Computed values

HSE predicts that a La<sub>Zr</sub> center in ordered Hf<sub>0.5</sub>Zr<sub>0.5</sub>O<sub>2</sub> (space group P2<sub>1</sub>, No. 4) (an ordered alloy) (remark: less sure for a partly filled d or f shell; the host's gap may be too narrow; not checked against measurements) has a transition level above valence band (+1/-1) of 0.84 eV and a transition level below conduction band (+1/-1) of 4.89 eV. r²SCAN predicts that Sc at the Mo(001)/TiN(001) coincidence interface (substituting for Mo 2.9 Å from the interface plane, one solute atom per 0.79 nm², matched at 8:9 surface cells, rotated by 45°, TiN strained by -0.7% and -0.7%) (remark: not checked against measurements; an idealized interface, with no sites tried inside the TiN) has a segregation energy from a substitutional site in bulk Mo (negative if bound) of 0.00 eV. HSE predicts that Ti on Ga's site next to a vacancy of O in beta-Ga2O3 (space group C2/m) (on the Ga site with 6 O neighbours at a mean 2.00 Å and the O site with 4 Ga neighbours at a mean 2.01 Å, net spin 1 μB at charge +2 and 0 μB at charge +1, in a metastable form at charge +1) (remark: one charge is never the lowest (negative U); it has rearranged away from the named sites; the pair isn't bound at some charges) has a mass-weighted displacement ΔQ between the charge states (+2/+1) of 12.31 amu^½ Å and a largest displacement of an atom between the charge states (+2/+1) of 1.36 Å. ωB97M-V/SMD//B3LYP-D4 gives the wet-etch step in which aqueous F⁻ together with NH<sub>4</sub>⁺ breaks the Si-O bond of Si(OH)F<sub>2</sub>-OSi(OH)<sub>3</sub> (cluster model for SiO<sub>2</sub>) (3 further explicit waters, etchant at 1 mol/L, its parts already together, associative path) (remark: this method missed its lab check) a gas-phase electronic part of the Gibbs energy barrier at 25 °C of 114.9 kJ/mol, a continuum solvation part of the Gibbs energy barrier at 25 °C of -50.4 kJ/mol, a zero-point part of the Gibbs energy barrier at 25 °C of -7.4 kJ/mol, a thermal enthalpy part of the Gibbs energy barrier at 25 °C of -7.5 kJ/mol and an entropic (-TΔS) part of the Gibbs energy barrier at 25 °C of 17.5 kJ/mol. RPBE//r2SCAN+rVV10 predicts that the reaction Fe* + BCl3(g) → [1 B in Fe's place]* + FeCl3(g) at a top Fe atom (originally bonded to 5 O) on unmodified α-Fe<sub>2</sub>O<sub>3</sub>(01-12) surface (1.35 nm² cell) (remark: not checked against measurements) has a reaction energy of the conversion of -0.50 eV. PBEsol on r2SCAN geometries predicts that the recoil ejection of OH from the surface of non-crystalline HfO<sub>2</sub> carrying OH at 6.7 nm⁻² (kick along the outward normal to the group OH as a whole, which has 2 O-Hf bonds to the surface and whose O lies 1.41 Å below the highest atom, 1.19 nm² cell at 0 K) (remark: not checked against measurements; a learned potential made the glass) has a frozen-atom removal energy (to take neutral OH far away with every atom frozen) of 6.65 eV. r2SCAN ΔSCF on r2SCAN+rVV10 geometries gives a Si atom (bonded to 2 Cl, and to 4 W of the surface) of intact adsorbed SiH2Cl2 on pristine W(110) (coverage 0.88 per nm²) (remark: not checked against measurements; at best metastable, as a reacted form is lower) a core-level Si 2p3/2 binding-energy shift (relative to Si bonded to 2 H and 2 Cl in gaseous SiH2Cl2, after adding the adsorbate-free surface's work function) of -2.84 eV, an initial-state part of the Si 2p3/2 shift (relative to Si bonded to 2 H and 2 Cl in gaseous SiH2Cl2, after adding the adsorbate-free surface's work function) of 0.46 eV and a final-state (screening) part of the Si 2p3/2 shift (relative to Si bonded to 2 H and 2 Cl in gaseous SiH2Cl2, after adding the adsorbate-free surface's work function) of -3.30 eV. LAK on r2SCAN geometries gives an H atom (neighbours Ga at 1.76 Å (which has 4 O), Zn at 1.84 Å (2 O), Ga at 1.92 Å (4 O); nearest O at 2.36 and 2.42 Å) at an O vacancy holding one H (charge -1; as H on metal; the missing O was bonded to 1 In, 2 Ga and 1 Zn; nearest metals Zn at 1.6 Å, Ga at 2.0 Å, Ga at 2.1 Å, In at 2.5 Å and Ga at 2.9 Å) in amorphous In-Ga-Zn oxide (In:Ga:Zn = 2:3:1) (remark: such values missed their lab check, which had only other elements; a learned potential made the glass; it may ionize in a larger cell; metals trap two of the electrons, and in HSE06 such forms are almost never as stable as charge +1) a quadrupole coupling C_Q of ²H of -0.041 MHz and a field-gradient asymmetry η of 0.30. r2SCAN+rVV10//rev-vdW-DF2 predicts that the splitting of surface-bound AlCl₃ into surface-bound AlCl₂ and Cl on the Al/Sc-terminated (111) face of Al₃Sc already carrying 5.2 adsorbed iodine atoms per square nanometer (1.16 nm² of surface per periodic cell) (remark: the same calculation in rev-vdW-DF2 missed its lab check on clean surfaces' barriers; the saddle has no imaginary mode on a rigid slab; the layer rearranges into a higher form than its reference, and a lower one may exist) has an activation barrier from the adsorbed reactant of 0.40 eV. r2SCAN on r2SCAN+rVV10 geometries gives a Co atom (in C3CoNO4; bonded to N, 2 C and O, and to Ir of the surface) of reacted Co(CO)3(NO) (split into C2CoNO3 (on Ir) and CO (on Ir and O)) on 0.25 ML O(fcc)/Ir(111)-(2×2) (coverage 0.98 per nm²) (remark: other products may be lower) a Bader charge of Co (ground state) of 0.83 e, a Bader charge of Co (with the core hole, counting its charge) of 0.64 e and an adsorbate's gain of Bader electrons with the core hole (which overstates the charge transfer) of 0.95. r²SCAN predicts that interstitial H near the interface of HfO2 on GaAs(110) (5.4 Å into the amorphous HfO2 from interface 1, the upper (110) face of GaAs against HfO2, bonded to 1 O at charge +1, bonded to 2 Hf at charge -1, Fermi level at the VBM of GaAs, against H2 molecules) (remark: one site in one model; not checked against measurements) has a formation energy (charge +1) of 0.71 eV and a formation energy (charge -1) of 0.45 eV. r2SCAN+rVV10 predicts that OH/graphite(0001) (coverage 0.77 per nm², intact) has a net Bader charge on the adsorbate of -0.46 e, a work function change on adsorption of 0.34 eV and a magnitude of the adsorbate's Hirshfeld spin moment of 0.02 μB. r2SCAN on HSE06 geometries gives Ca on Y's site next to F on O's site in cubic Y2O3 (space group Ia-3) (charge +1, spin 1/2, on the Y site with 6 O at a mean 2.28 Å, about C1 symmetry, nucleus: O with 4 Y at 2.26 to 2.34 Å, 2.86 Å from the atom with the most spin) (remark: in a test radical the isotropic part was over 25% off the all-electron value) an isotropic ¹⁷O hyperfine coupling a of -10.3 MHz and an axial ¹⁷O hyperfine coupling b (A∥ = a + 2b) of -12.5 MHz. r2SCAN+rVV10//rev-vdW-DF2 gives the elementary step cyclo[CH<sub>2</sub>CH<sub>2</sub>CH<sub>2</sub>CH<sub>2</sub>CHCH]* → cyclo[CH<sub>2</sub>CH<sub>2</sub>CH<sub>2</sub>CHCHCH]* + H* on the Pt(111) surface (remark: not checked against measurements) a reaction energy (each species adsorbed separately) of -0.51 eV. r²SCAN predicts that a Zn atom (neighbours O at 1.96, 2.00 and 2.04 Å; H at 1.59 Å; nearest metal Zn at 2.72 Å; 1.59 Å from the defect) at an O vacancy with one H 3.5 Å away (charge -1; as H on metal; the missing O was bonded to 1 In and 3 Zn; the metals nearest to the vacant site are In at 1.6 Å, Zn at 1.9 Å, Zn at 2.6 Å, Zn at 2.6 Å and Zn at 3.0 Å) in amorphous InZnO_x (In/Zn = 1/5) (remark: not checked against measurements; a learned potential made the glass; metals trap two of the electrons, and in HSE06 such forms are almost never as stable as charge +1; includes a lasting rearrangement of the glass; without the cell's charged background, about 0.2 eV higher per unit of positive charge; with the core hole its sign may differ) has an initial-state Zn 1s binding-energy shift (relative to its element's mean in the defect-free film) of 0.46 eV and an initial-state Zn 1s binding-energy shift (relative to the same atom without the defect) of 0.40 eV. r²SCAN predicts that B migration by the interstitial mechanism in MoP (space group P-6m2) (at the highest saddle for diffusion along [001], B next to 3 Mo and 3 P) has a Bader charge of B of -0.22 e and a Bader volume of B of 7.2 Å³. r2SCAN+rVV10//rev-vdW-DF2 gives SiCl<sub>2</sub>I<sub>2</sub>/NiSi(010) (Ni/Si-terminated, axis convention b < a < c) (remark: the same calculation in rev-vdW-DF2 missed its lab check) an adsorption energy (negative if bound) of -0.90 eV and a formation energy (against HCl(g), SiH4(g), HI(g) and H2(g)) of -3.89 eV. HISS gives the N<sub>O</sub>-Li<sub>Zn</sub> complex in IGZO (space group P2/m, No. 10) (with its cations ordered, on the O site with 2 Ga + 2 Zn neighbours at a mean 1.99 Å, net spin 1 μB at charge +3 and 2 μB at charge +2, in a metastable form at charge +2) (remark: one charge is never the lowest (negative U)) a mass-weighted displacement ΔQ between the charge states (+3/+2) of 4.08 amu^½ Å and a largest displacement of an atom between the charge states (+3/+2) of 0.31 Å. HSE06-D3(BJ)//r2SCAN+rVV10 gives the reaction O-H* + AlMe3 → O-AlMe2* + CH4 (first ligand exchange) on α-quartz SiO2(10-10) with 7.6 vicinal silanols per nm² (1.31 nm² cell) (remark: r2SCAN+rVV10 missed its lab check on barriers) an activation barrier (from the adsorbed state) of 0.51 eV, a transition-state energy (relative to the separated reactants) of -0.63 eV and a reverse barrier (from the adsorbed products) of 2.26 eV. TASK gives the Si vacancy near the interface of an Al<sub>2</sub>O<sub>3</sub> layer on 4H-SiC(0001) (5.9 Å into the 4H-SiC from interface 1, the Si face, (0001), of 4H-SiC against Al2O3, at a site bonded to 4 C) (remark: one site in one model; the defect moves or rebonds away from this site; the same calculation in HSE06 missed its lab check) an effective correlation energy U (charge +1) of 0.76 eV, an effective correlation energy U (charge 0) of -0.84 eV and an effective correlation energy U (charge -1) of 1.00 eV. r2SCAN+rVV10 on rescaled r2SCAN geometries gives hydrogen interstitial migration in TiTaN<sub>2</sub> (space group I4<sub>1</sub>/amd, No. 141) (remark: not checked against measurements; the real crystal is probably full of vacancies, unlike this ideal one) a migration barrier for diffusion in three dimensions (without zero-point energy) of 1.03 eV and a migration barrier for diffusion in three dimensions (with zero-point energy from r2SCAN) of 0.98 eV. HSE06 ΔSCF on HSE06+D3(BJ) geometries gives an O atom (bonded to 2 Al at 1.71 to 1.75 Å with an angle of 132°; 0.0 Å from the defect's centre; 1.3 Å into the amorphous Al2O3 from the interface) at an O dangling bond (backed by two Al) (charge -1; 1.3 Å into the amorphous Al2O3 from the interface) in a stack of amorphous Al2O3 on monolayer WSe2 (remark: atoms' shifts narrowly missed their lab check; one small model of the interface) a core-level O 1s binding-energy shift (relative to the mean line inside the amorphous Al2O3 without the defect) of -2.29 eV. DD-RSH-CAM predicts that H on Se's site in MgZn3Se4 (space group P-43m) (an ordered alloy) (remark: this method missed its lab check) has a highest stable charge of 1 e and a lowest stable charge of -1 e. HSE06 ΔSCF on r2SCAN geometries gives the Va<sub>O</sub>-Ti<sub>Zr</sub> complex in baddeleyite (zirconium dioxide) (charge +2, on the O site with 3 Zr at 2.05 to 2.16 Å, atom: Zr with 6 O at 2.04 to 2.23 Å, 2.3 Å from the defect) (remark: such values missed their lab check, which had only other elements) a core-level Zr 3d binding-energy shift (relative to the perfect crystal) of 0.49 eV.